Task: estimate the r2SCAN result for Ca2Au7Ge2 in C2/m.
Answer: unscreened free-carrier plasma energy ħω_p 4.54 eV, minimum unscreened plasma energy over polarizations 3.41 eV, lowest plasmon frequency 11.10 eV, localized surface plasmon resonance quality factor −ε1/ε2 at 633 nm 0.67, solar absorptivity of the opaque material 34 % and daylight transmittance of a 10 nm film 30 %